[r²SCAN] YSc2In3Se6 (C2/m, No. 12): density = 5.203 g/cm³, mean distance to the nearest neighbour = 2.863 Å, lattice constant a = 6.926 Å, lattice constant b = 11.98 Å, lattice constant c = 8.007 Å, β of the conventional cell = 106.7 °